Compound & Space group & Case & Functional & Remark & Lowest resonance frequency of phonon scattering from scattering phase shifts, sharp and broad resonances alike [THz] \\
\hline
indium gallium zinc oxide (ZnInGaO4) & R3m, no. 160 & P_Ga, ordered approximant, net defect charge +2 e & PBEsol (partly with r2SCAN force constants) + T-matrix & not checked against measurements; the defect's scattering is probably a little low; a charged defect's resonance can depend on the cell's size; the real, disordered material conducts heat much less well & 4.3 \\
4H-SiC & P63mc & Ba on Si's site, 4H polytype, quasi-cubic (k) Si site, charge -2 & HSE06 (partly with r2SCAN force constants) + T-matrix & not checked against measurements; the defect's scattering is probably a little low; a charged defect's resonance can depend on the cell's size; from a small supercell, whose images affect the defect strongly & 2.9 \\
carbon (C) & Fd-3m, no. 227 & Si_i, neutral defect with 2 unpaired electrons & r2SCAN + T-matrix & not checked against measurements; leaves out scattering by the defect's spin or reorientation & 9.3 \\
alpha-alumina & - & Hf_Al, charge state +1 & HSE06 (partly with r2SCAN force constants) + T-matrix & not checked against measurements; the defect's scattering is probably a little low; a charged defect's resonance can depend on the cell's size & 3.6 \\
β-gallium oxide & C2/m, no. 12 & C_Ga, carbon shifted off the tetrahedral gallium site on relaxation, defect charge +1 & PBEsol (partly with r2SCAN force constants) + T-matrix & not checked against measurements; the defect's scattering is probably a little low; a charged defect's resonance can depend on the cell's size & 3.4 \\